First-principles data

[HSE06 (partly with r²SCAN force constants) + T-matrix] 4H-SiC, substitutional La impurity at the C site, polytype 4H, h site of the C sublattice, charge q = -1, relaxed geometry with off-site La (remark: not checked against measurements; the defect's scattering is probably a little low; a charged defect's resonance can depend on the cell's size; from a small supercell, whose images affect the defect strongly): lowest phonon scattering resonance frequency (sharp or broad) from phase-shift analysis = 3.4 THz